crystal; space group; case; functional; electron affinity [eV]
CaCuAs; P-6m2; (11-20) surface, 4.1 Å film; GGA-PBEsol; 3.21